Relaxed structures from a DFT study of the reaction As-Se + HCl → As-Cl + H-Se of one molecule with one As-Se bond in amorphous As2Se3

They can include metastable forms, forms that only their symmetry keeps from distorting, and reference structures, such as a clean host or a free molecule. Many lattices were held, and may come from another functional. Learned potentials proposed many of the starting structures, and made any amorphous part.

A cell of the film after the gas was taken out (42 As and 63 Se atoms), relaxed in r2SCAN+rVV10:
105
Lattice="14.9012 -0.2211 -0.0206 -0.2177 14.3998 -0.0265 -0.032 -0.0269 14.0221" pbc="T T T"
Se 1.786 12.002 0.168
As 12.617 3.864 0.509
As 5.968 6.003 0.472
As 4.651 1.185 0.708
As 2.173 4.129 0.867
As 1.121 0.533 1.069
As 9.662 5.422 1.291
Se 1.468 6.404 1.466
Se 13.576 11.763 1.69
Se 6.204 10.745 1.996
Se 0.616 2.775 2.075
Se 4.186 3.674 2.23
Se 9.513 7.608 2.324
Se 8.42 2.526 2.375
As 8.656 12.611 2.459
As 3.872 10.489 2.57
Se 12.746 8.673 2.743
As -0.109 10.134 2.716
Se 10.824 13.782 2.677
Se 3.483 -0.012 2.781
As 7.179 7.454 2.829
As 6.738 0.96 3.042
As 10.632 2.688 3.421
As 13.328 6.444 3.454
Se 4.028 8.283 3.566
Se 0.828 6.792 3.696
Se 9.263 10.649 3.776
As 3.418 2.064 3.946
As 7.05 9.695 3.992
Se 14.834 0.089 4.248
Se 7.46 13.584 4.288
Se 13.612 3.438 4.528
Se 10.869 0.625 4.692
As 7.295 5.846 4.787
Se 3.795 11.466 4.775
As 13.216 12.587 4.835
Se 0.09 11.161 4.915
Se 5.631 1.923 4.959
Se 10.108 4.274 5.144
Se 5.033 6.107 5.545
Se 12.904 6.697 5.817
As 4.078 9.289 5.809
As 13.881 1.493 5.923
Se 8.586 7.469 6.095
As 12.293 4.438 6.257
Se 11.75 9.81 6.398
Se 1.781 8.986 6.551
Se 1.19 2.273 6.889
As 4.925 4.137 7.026
Se 2.345 13.408 7.025
As 8.554 1.048 7.166
Se 1.938 5.486 7.189
Se 13.164 13.148 7.201
Se 7.305 3.907 7.389
Se 5.754 11.88 7.526
Se 9.225 13.213 7.606
As 13.371 10.804 7.879
As 7.126 7.936 7.957
Se 10.315 2.371 8.16
As 0.47 4.004 8.395
Se 8.431 9.908 8.423
As 2.146 7.563 8.483
As 10.689 9.039 8.46
As 3.945 12.814 8.73
As 1.275 0.037 8.792
Se 6.958 0.822 8.992
As 7.387 12.895 9.096
Se 4.689 5.086 9.225
Se -0.06 7.791 9.414
As 2.708 10.823 9.56
Se 11.632 10.93 9.611
Se 3.072 1.464 9.669
As 6.987 4.559 9.743
Se 8.055 6.725 9.821
Se 13.214 1.462 10.044
As 10.815 1.143 10.178
Se 0.928 12.284 10.26
Se 1.587 3.123 10.392
As 12.902 3.77 10.753
As 0.923 8.68 11.541
Se 4.155 10.822 11.528
As 10.557 3.241 11.565
As 4.505 7.453 11.717
As 9.224 12.304 11.857
As 6.434 -0.003 12.002
Se 12.579 9.01 11.958
Se 2.23 6.756 12.107
Se 9.352 9.074 12.174
Se 5.007 5.171 12.317
As 3.065 12.849 12.369
Se 6.019 2.171 12.716
Se 14.2 3.825 12.763
Se 7.724 10.639 12.763
Se 8.62 -0.093 12.961
Se 14.225 7.763 13.158
Se 14.216 -0.038 13.343
Se 2.594 1.344 13.401
As 14.342 12.003 13.385
Se 8.063 5.529 13.497
Se 10.946 12.117 13.569
Se 11.062 2.2 13.654
As 11.094 9.68 13.744
Se 11.472 5.883 13.833
Se 5.342 8.256 13.843
Se 5.033 13.161 13.89

A cell of the film with the gas or its products, at a minimum along the reaction's path (42 As, 1 Cl, 1 H and 63 Se atoms), relaxed in r2SCAN+rVV10:
107
Lattice="14.9012 -0.2211 -0.0206 -0.2177 14.3998 -0.0265 -0.032 -0.0269 14.0221" pbc="T T T"
Se 1.778 12.021 -0.012
As 11.148 10.007 0.074
As 12.458 3.748 0.396
As 5.743 6.392 0.382
As 4.658 1.563 0.614
As 1.96 4.441 0.744
As 1.212 0.83 1.122
As 9.39 5.424 1.198
Se 1.069 6.642 1.383
Se 13.408 11.63 1.707
Se 8.775 2.074 1.916
Se 4.121 4.237 1.915
Se 6.213 10.529 1.905
Se 0.579 3.021 2.092
Se 9.469 7.585 2.274
As 8.562 12.562 2.444
As 3.888 10.203 2.538
Se 10.811 13.58 2.698
As 6.79 1.091 2.772
As 14.486 9.721 2.826
As 7.161 7.425 2.936
Se 3.626 0.699 2.954
Cl 1.686 12.515 3.016
Se 12.358 8.711 3.112
As 10.737 2.477 3.305
As 13.019 6.404 3.48
Se 4.059 8.002 3.552
Se 0.518 6.807 3.673
Se 9.214 10.693 3.847
As 3.799 2.826 3.91
As 7.042 9.684 4.009
Se 7.287 13.659 4.149
H 1.201 11.996 4.166
Se 14.688 -0.069 4.255
Se 6.212 2.775 4.376
Se 13.558 3.346 4.591
Se 10.825 0.468 4.669
Se 3.976 11.204 4.746
Se 9.973 4.049 4.948
As 7.408 5.94 4.996
As 13.08 12.452 4.972
Se -0.16 10.869 5.147
Se 5.103 5.962 5.696
As 4.399 9.051 5.749
As 13.8 1.357 5.938
Se 12.657 6.523 5.853
As 12.075 4.248 6.228
Se 8.581 7.679 6.263
Se 2.129 8.969 6.578
Se 1.175 2.155 6.704
Se 11.751 9.644 6.747
Se 2.328 13.323 6.935
Se 2.081 5.327 6.951
As 8.529 0.889 7.107
As 5.075 3.989 7.189
Se 13.061 13.066 7.324
Se 9.102 13.007 7.484
Se 7.45 3.87 7.607
Se 5.678 11.693 7.552
Se 10.404 2.077 8.05
As 13.468 10.739 8.022
As 0.481 3.962 8.127
As 7.208 8.048 8.219
As 2.203 7.329 8.339
As 1.27 0.046 8.655
As 3.892 12.758 8.679
Se 14.755 7.345 8.792
Se 6.948 0.703 8.949
As 10.831 8.926 8.872
Se 8.588 9.903 8.897
As 7.333 12.754 9.058
Se 4.735 4.998 9.344
Se 3.043 1.5 9.557
As 2.647 10.865 9.666
As 7.032 4.549 9.926
Se 8.099 6.714 10.007
Se 12.053 10.671 10.003
As 10.838 0.91 10.114
Se 13.235 1.258 10.06
Se 1.499 3.146 10.199
Se 0.898 12.407 10.272
As 12.875 3.598 10.629
As 0.279 8.707 10.926
As 10.516 3.053 11.403
Se 4.217 11.1 11.534
As 4.029 7.61 11.612
As 9.242 12.161 11.729
Se 13.196 7.527 11.857
As 6.38 0.053 12.008
Se 1.693 7.076 12.036
Se 9.94 8.889 12.286
As 3.008 13.096 12.321
Se 4.586 5.402 12.417
Se 6.235 2.293 12.65
Se 14.079 3.845 12.677
Se 8.114 10.279 12.787
Se 8.333 14.052 12.931
Se 2.556 1.635 13.341
Se 11.13 12.31 13.25
Se 7.813 5.755 13.393
As 14.312 12.18 13.44
Se 11.058 2 13.463
Se 14.182 0.142 13.632
Se 4.989 8.59 13.606
Se 11.22 5.704 13.714
Se 13.325 9.01 13.674
Se 4.896 13.462 13.973

A cell of the film with the gas or its products, at a minimum along the reaction's path (42 As, 1 Cl, 1 H and 63 Se atoms), relaxed in r2SCAN+rVV10:
107
Lattice="14.9012 -0.2211 -0.0206 -0.2177 14.3998 -0.0265 -0.032 -0.0269 14.0221" pbc="T T T"
Se 11.376 5.342 0.145
As 10.665 10.019 0.068
Se 1.727 12.053 0.103
As 5.75 6.219 0.459
As 4.642 1.18 0.745
As 12.427 3.244 0.692
As 2.209 4.055 0.86
As 1.106 0.522 1.174
As 9.347 5.281 1.447
As 14.653 9.375 1.435
Se 13.633 11.566 1.541
Se 1.706 6.324 1.581
Se 6.632 10.719 1.867
Se 4.318 3.541 2.103
Se 0.698 2.775 2.206
Se 8.401 2.26 2.329
Se 9.652 7.47 2.418
As 4.265 10.602 2.369
As 8.939 12.607 2.449
Se 11.064 13.87 2.703
Se 3.401 -0.025 2.901
As 7.285 7.579 2.9
Cl 1.417 9.881 2.933
Se 12.996 8.667 3.013
As 6.744 0.733 3.095
As 13.55 6.302 3.301
Se 4.346 8.4 3.41
As 10.54 2.646 3.459
Se 1.006 6.39 3.816
Se 9.614 10.654 3.752
As 3.52 2.055 3.986
As 7.346 9.831 3.99
Se 7.66 13.433 4.303
Se 13.469 3.385 4.536
Se 14.8 0.006 4.584
Se 4.089 11.594 4.593
Se 10.941 0.618 4.747
As 7.32 6.001 4.89
Se 5.729 1.815 4.991
Se 9.95 4.232 5.156
As 13.007 12.7 5.316
Se 14.637 10.939 5.47
Se 5.029 6.201 5.572
Se 12.823 6.687 5.56
As 4.418 9.427 5.629
As 13.807 1.57 6.085
H 0.772 12.028 6.129
As 12.156 4.484 6.204
Se 8.618 7.575 6.258
Se 2.096 9.097 6.297
Se 1.138 2.497 6.895
Se 11.728 9.757 6.857
Se 2.421 13.68 7.009
As 4.925 4.239 7.078
As 8.55 1.023 7.152
Se 2.033 5.598 7.15
Se 7.298 3.975 7.504
Se 5.662 11.879 7.588
Se 9.136 13.173 7.648
Se 12.872 13.306 7.66
Se 10.347 2.321 8.101
As 7.17 8.038 8.137
As 13.349 10.935 8.204
As 2.274 7.766 8.296
As 0.463 4.25 8.402
As 1.252 0.255 8.749
Se 8.467 9.959 8.767
As 3.873 12.868 8.767
Se 6.902 0.881 8.937
Se -0.056 8.007 8.861
As 10.722 9.02 8.926
As 7.28 12.947 9.123
Se 4.655 5.2 9.263
As 2.485 10.936 9.449
Se 3.017 1.682 9.698
As 6.927 4.614 9.838
Se 13.283 1.592 10.022
Se 8.039 6.742 9.978
As 10.907 1.111 10.111
Se 11.82 10.761 10.151
Se 0.814 12.504 10.194
Se 1.527 3.333 10.418
As 12.898 3.798 10.978
As 0.268 8.812 11.143
Se 3.936 10.751 11.4
As 10.533 3.111 11.6
Se 13.052 7.502 11.554
As 9.191 12.416 11.641
As 4 7.592 11.763
As 6.248 0.059 11.952
Se 1.629 7.063 12.127
As 3.03 12.852 12.319
Se 9.259 9.084 12.37
Se 4.556 5.332 12.472
Se 7.662 10.778 12.556
Se 8.466 -0.054 12.802
Se 5.94 2.228 12.861
Se 14.085 3.689 13.05
As 14.285 12.117 13.282
Se 10.957 12.279 13.34
Se 14.194 0.069 13.41
Se 2.563 1.286 13.47
Se 10.997 1.736 13.49
Se 7.871 5.632 13.541
Se 12.462 8.419 13.637
Se 5.087 8.467 13.756
Se 5.031 13.068 13.761

A cell of the film after the reaction (42 As, 1 Cl, 1 H and 63 Se atoms), relaxed in r2SCAN+rVV10:
107
Lattice="14.9012 -0.2211 -0.0206 -0.2177 14.3998 -0.0265 -0.032 -0.0269 14.0221" pbc="T T T"
As 10.789 10.009 -0.006
Se 1.692 12.077 0.105
As 5.734 6.231 0.443
As 12.45 3.703 0.559
As 4.611 1.194 0.738
As 2.196 4.076 0.821
As 1.075 0.566 1.178
As 9.456 5.404 1.268
Se 1.654 6.352 1.506
As 14.704 9.308 1.532
Se 13.565 11.452 1.478
Se 6.634 10.719 1.842
Se 4.285 3.583 2.093
Se 0.654 2.828 2.163
Se 9.652 7.542 2.343
As 4.272 10.594 2.348
Se 8.421 2.434 2.352
As 8.927 12.643 2.409
Se 11.048 13.905 2.674
Se 3.423 0.002 2.891
As 7.289 7.595 2.858
As 6.773 0.86 3.042
Cl 1.419 10.075 3.025
Se 13.034 8.644 3.114
As 13.605 6.289 3.382
Se 4.343 8.382 3.369
As 10.602 2.689 3.453
Se 9.607 10.708 3.74
Se 1.084 6.445 3.779
As 3.515 2.084 3.976
As 7.354 9.842 3.968
Se 7.63 13.51 4.233
Se 14.798 -0.012 4.516
Se 13.521 3.387 4.54
Se 4.143 11.575 4.581
Se 10.937 0.638 4.729
As 7.367 5.995 4.834
H 14.122 10.014 4.881
Se 5.732 1.874 4.967
Se 10.029 4.27 5.162
As 13.063 12.632 5.261
Se 5.075 6.166 5.526
As 4.469 9.398 5.592
Se -0.045 11.305 5.644
Se 12.921 6.653 5.653
As 13.825 1.526 6.041
As 12.222 4.446 6.246
Se 8.64 7.58 6.21
Se 2.161 9.089 6.306
Se 11.776 9.755 6.83
Se 1.166 2.415 6.858
As 4.979 4.213 7.045
Se 2.11 5.518 7.048
Se 2.387 13.606 7.019
As 8.538 1.011 7.164
Se 7.355 3.964 7.475
Se 5.638 11.856 7.604
Se 9.11 13.149 7.634
Se 12.852 13.308 7.584
Se 10.365 2.281 8.096
As 7.182 8.022 8.087
As 2.323 7.662 8.232
As 13.353 10.961 8.205
As 0.503 4.219 8.305
As 1.248 0.232 8.742
Se -0.024 7.845 8.725
Se 8.467 9.957 8.697
As 3.844 12.841 8.78
As 10.727 9.033 8.89
Se 6.909 0.867 8.964
As 7.268 12.924 9.127
Se 4.702 5.172 9.232
As 2.462 10.913 9.498
Se 3.017 1.663 9.678
As 6.978 4.605 9.804
Se 8.07 6.746 9.93
Se 13.299 1.587 10.005
As 10.919 1.123 10.139
Se 11.769 10.803 10.11
Se 0.8 12.503 10.233
Se 1.543 3.347 10.352
As 12.946 3.837 10.855
As 0.266 8.725 10.967
Se 3.928 10.765 11.441
As 10.564 3.213 11.506
Se 13.076 7.459 11.562
As 4.014 7.598 11.724
As 9.189 12.432 11.66
As 6.281 0.086 11.987
Se 1.65 7.038 12.042
Se 9.439 9.06 12.243
As 3.014 12.878 12.328
Se 4.558 5.34 12.449
Se 7.776 10.671 12.573
Se 8.479 -0.08 12.891
Se 5.95 2.254 12.866
Se 14.143 3.762 12.924
Se 12.91 9.044 13.318
As 14.274 12.179 13.253
Se 10.96 12.325 13.325
Se 2.53 1.304 13.449
Se 14.093 0.115 13.535
Se 7.837 5.689 13.472
Se 10.963 2.071 13.559
Se 5.05 8.472 13.744
Se 5.01 13.099 13.787
Se 11.332 5.714 13.862

A cell of the film after the gas was taken out (42 As and 63 Se atoms), relaxed in r2SCAN+rVV10:
105
Lattice="14.9012 -0.2211 -0.0206 -0.2177 14.3998 -0.0265 -0.032 -0.0269 14.0221" pbc="T T T"
Se 13.1 8.571 0.007
As 10.953 9.744 0.216
Se 1.715 12.025 0.226
As 12.31 3.633 0.511
As 5.578 6.105 0.515
As 4.593 1.224 0.725
As 2.017 4.173 0.931
As 1.056 0.554 1.04
As 9.323 5.333 1.235
Se 1.234 6.441 1.47
Se 13.566 11.952 1.799
Se 6.307 10.704 1.908
Se 0.465 2.773 2.085
Se 4.035 3.74 2.31
Se 9.481 7.509 2.302
Se 8.324 2.49 2.464
As 3.951 10.512 2.471
As 8.675 12.61 2.518
Se 3.397 0.015 2.763
As 14.724 10.074 2.836
Se 10.822 13.81 2.801
As 7.146 7.486 2.877
As 6.638 0.921 3.101
Se 12.614 8.965 3.127
As 10.536 2.682 3.511
As 13.18 6.624 3.53
Se 4.02 8.309 3.472
Se 0.683 6.911 3.712
Se 9.296 10.654 3.834
As 3.311 2.066 3.974
As 7.074 9.736 3.981
Se 14.719 0.162 4.309
Se 7.395 13.538 4.321
Se 13.555 3.518 4.591
Se 3.865 11.507 4.674
Se 10.805 0.644 4.815
As 7.317 5.969 4.894
Se 5.521 1.906 5.001
Se 0.197 11.365 4.994
As 13.198 12.65 5.027
Se 10.033 4.316 5.194
Se 5.044 6.175 5.613
As 4.227 9.336 5.697
Se 12.79 6.752 5.905
As 13.806 1.573 5.988
Se 8.639 7.626 6.148
As 12.205 4.479 6.313
Se 1.944 9.097 6.496
Se 11.95 9.883 6.611
Se 1.148 2.333 6.913
As 4.905 4.22 7.114
Se 1.995 5.508 7.117
Se 2.41 13.474 7.085
As 8.493 0.916 7.163
Se 13.218 13.23 7.387
Se 7.282 3.846 7.454
Se 9.142 13.059 7.533
Se 5.684 11.676 7.677
As 13.666 10.88 7.993
Se 10.301 2.203 8.116
As 7.38 8 8.176
As 0.481 4.109 8.393
As 2.164 7.598 8.375
As 11.054 8.97 8.666
As 1.316 0.165 8.798
Se 8.784 9.865 8.787
As 3.921 12.756 8.831
Se 14.736 7.597 8.93
Se 6.942 0.68 9.03
As 7.389 12.758 9.121
Se 4.781 5.25 9.283
Se 3.103 1.619 9.675
As 2.576 10.841 9.651
As 7.038 4.536 9.782
Se 8.349 6.565 9.842
Se 12.219 10.662 9.939
Se 13.217 1.446 9.997
As 10.856 0.929 10.094
Se 0.882 12.408 10.325
Se 1.586 3.25 10.397
As 12.751 3.696 10.812
As 0.282 8.737 11.167
As 10.416 2.962 11.529
Se 4.045 10.819 11.609
As 3.964 7.5 11.793
As 9.297 12.043 11.799
Se 13.138 7.517 11.902
As 6.382 -0.073 12.036
Se 1.62 6.938 12.09
Se 9.885 8.776 12.29
As 2.984 12.877 12.438
Se 4.522 5.236 12.454
Se 8.034 10.158 12.698
Se 6.168 2.118 12.793
Se 13.988 3.672 12.856
Se 8.344 13.941 12.961
Se 14.169 -0.049 13.308
Se 2.54 1.405 13.399
Se 7.669 5.618 13.503
As 14.251 11.986 13.458
Se 11.08 12.078 13.462
Se 10.909 1.876 13.592
Se 11.083 5.53 13.674
Se 4.906 8.351 13.86
Se 4.948 13.198 13.96
